First-principles data

Q: What does PBEsol+SOC give for TaIrGa intermetallic [P-62m]?
A: The ħω_p,a is 2.4 eV and the plasma frequency ω$_p$ along c is 4.3 eV.

Q: What does PBEsol give for Fe$_3$Pt$_4$Ag intermetallic [P4/mmm]?
A: The majority-spin plasma energy is 5.0 eV, the density of states at the Fermi energy in the majority spin channel is 0.20 per eV per atom, the λ$_{ep}$ for majority-spin carriers is 0.15, the spin-resolved λ$_{tr}$ for the majority channel is 0.14, the minority-spin plasma energy is 3.5 eV and the minority-spin DOS at E$_F$ is 0.41 per eV per atom.

Task: estimate the PBEsol+SOC result for tungsten diphosphide [C2/m].
Answer: Drude plasma energy 2.7 eV, root-mean-square Fermi velocity 0.40 ×10⁶ m/s, N_↑(E$_F$) + N_↓(E$_F$) 0.24 per eV per atom, electron-phonon interaction constant λ$_{el}$-ph 0.32, electron-phonon coupling parameter for transport 0.33 and phonon energy at which the cumulative transport electron-phonon coupling reaches half its total 26 meV

Q: What does r2SCAN give for the titanium germanide Ti$_5$Ge$_3$ [P6$_3$/mcm]?
A: The Drude plasma energy is 2.4 eV, the root-mean-square Fermi velocity is 0.27 ×10⁶ m/s, the ħω_ln is 22 meV, the λ-weighted rms phonon frequency √⟨ω²⟩ is 25 meV, the EPC constant λ × second moment of the phonon energy ⟨ω²⟩ is 160 meV² and the phonon energy at which the cumulative electron-phonon coupling λ(ω) reaches half its total is 22 meV.